Simulation summary

Formula, Case, Functional, Remark, Result
a-Al2O3 (7.2 OH/nm²), "Mo(CO)6 adsorbed on a full inhibitor layer of 2,2,6,6-tetramethyl-3,5-heptanedione (enol) (bound by Hthd + OH* → C11H19O2* + H2O; 1.8 per nm²), supercell area of 1.11 nm²", transition-state theory on r²SCAN+rVV10, not checked against measurements; one patch of a glass that a learned potential made; the slab has a lower form; with estimated vibrations, log10 of the rate constant of molecular desorption in s⁻¹ (150 °C) 12.9
amorphous SiO2 with 4.1 OH per nm², "Mo(CO)6 adsorbed on a full inhibitor layer of butyl(dimethylamino)dimethylsilane (bound by SiMe2(nBu)(NMe2) + H* → SiC6H15* + C2H7N; 2.1 per nm²), 1.45 nm² cell", transition-state theory on HSE06-D3(BJ)//r²SCAN+rVV10, not checked against measurements; one patch of a glass that a learned potential made; the slab has a lower form; with estimated vibrations, log10 of the rate constant of molecular desorption in s⁻¹ (150 °C) 11.6; log10 of the rate constant of molecular desorption in s⁻¹ (250 °C) 12.6
"amorphous Si3N4 with 4.3 NH2 and 4.3 NH per nm², carrying the product of Ru(tmm)(CO)3 → Ru(tmm)(CO)2* + CO", "H2 adsorbed, 1.16 nm² cell", transition-state theory on rev-vdW-DF2//r²SCAN+rVV10, not checked against measurements; one patch of a glass that a learned potential made; the slab has a lower form, log10 of the rate constant of molecular desorption in s⁻¹ (350 °C) 13.1; log10 of the rate constant of molecular desorption in s⁻¹ (450 °C) 13.1
bare W(110) slab, "tetrakis(dimethylamido)hafnium adsorbed on a full inhibitor layer of butanal (bound by butanal → C4H7O* + ½ H2; 4.0 per nm²), supercell area of 1.48 nm²", transition-state theory on r²SCAN+rVV10, not checked against measurements; with estimated vibrations, log10 of the rate constant of molecular desorption in s⁻¹ (150 °C) 11.9
bare Ru(0001) slab, "(benzene)(1,3-cyclohexadiene)ruthenium adsorbed on a full inhibitor layer of acetic acid (bound by AcOH → C2H3O2* + ½ H2; 7.6 per nm²), less one molecule per cell,, supercell area of 1.57 nm²", transition-state theory on optB88-vdW//r²SCAN+rVV10, not checked against measurements; with estimated vibrations, log10 of the rate constant of molecular desorption in s⁻¹ (150 °C) 11.3; log10 of the rate constant of molecular desorption in s⁻¹ (250 °C) 12.6
Cu2O(100) with 5.6 bridging OH per nm² (a model of copper's native oxide), "bis(ethylcyclopentadienyl)ruthenium adsorbed on a full inhibitor layer of ethanol (bound by EtOH + OH* → C2H5O* + H2O; 5.6 per nm²), less one molecule per cell,, 1.43 nm² cell", transition-state theory on rev-vdW-DF2//r²SCAN+rVV10, not checked against measurements; with estimated vibrations, log10 of the rate constant of molecular desorption in s⁻¹ (150 °C) 12.7
Cl-passivated Si(100)-2×1 with each dimer atom bonded to one Cl, "aniline adsorbed, supercell area of 1.18 nm²", transition-state theory on optB88-vdW//r²SCAN+rVV10, not checked against measurements, log10 of the rate constant of molecular desorption in s⁻¹ (150 °C) 11.7; log10 of the rate constant of molecular desorption in s⁻¹ (250 °C) 12.6
a-HfO2 slab with 6.7 OH per nm² following the reaction MoF6 → MoF5(ads) + F(ads) (one O migrates from the surface onto Mo during relaxation of the product), "H2 adsorbed, supercell area of 1.19 nm²", transition-state theory on r²SCAN+rVV10, not checked against measurements; one patch of a glass that a learned potential made; the precursor's own reaction is doubtful, log10 of the rate constant of molecular desorption in s⁻¹ (350 °C) 13.1; log10 of the rate constant of molecular desorption in s⁻¹ (450 °C) 13.0